Hf$_2$In$_4$Ga in P4/mbm, #127; PET-OMAD-S (machine-learned potential); bulk modulus K: 81 GPa
BaAg$_2$ZnF$_8$ in P$\bar{1}$, #2, neutral F self-interstitial, 36 atoms per supercell; r2SCAN; DOS within ~0.4 eV of E$_F$: 0.383 states/eV per atom
ordered In$_{0.25}$Ga$_{0.75}$P$_{0.75}$Sb$_{0.25}$ in P3m1, #156; HSE06; calculated bandgap energy: 0.28 eV
Sr$_2$LaAg$_6$, thin (10$\bar{1}$0)-oriented layer, ~14 Å slab cut parallel to the {11-20} planes of the hexagonal parent structure; PBEsol; work function Φ: 3.28 eV
MgTi$_2$Pt$_2$ in P4/mbm, #127; r2SCAN; unit-cell edge length a: 7.418 Å; lattice parameter c: 3.064 Å; calculated density: 10.05 g cm⁻³; mean NN distance: 2.670 Å; shortest interatomic distance: 2.615 Å
Th3P4-type Th$_3$Sb$_4$, neutral vacant Th site, supercell size: 28 atoms, chemical potential limit: Sb-rich; PBEsol (remark: doubtful); formation energy E$_f$: 1.72 eV
rubidium hexaiodopalladate(111) slab in Fm$\bar{3}$m, #225, 6.4 Å slab; HSEsol; calculated lowest direct bandgap: 1.181 eV
Ti$_4$AgAl$_5$ in P4/mmm, #123; PET-MAD-S 1.6 (machine-learned potential); softest optical mode frequency at q = 0 (negative if unstable): 62.08 cm⁻¹
InCdBr$_3$(001) slab in Pnma, #62, 15.1 Å slab; HSE06; calculated bandgap energy: 2.55 eV
LaBi$_2$Sb$_2$(001) slab in Cmcm, #63, 4.7 Å slab; PBEsol; calculated bandgap energy: 0.00 eV
ScPt4Au in F-43m; r²SCAN+rVV10; E$_f$: -0.61 eV atom⁻¹
CePt2RhB in P4/mmm; PBEsol+SOC (remark: doubtful: the average over energy may be far from the value at the Fermi level itself, and can even change the other way); DOS within ~0.4 eV of E$_F$: 1.892 states/eV per atom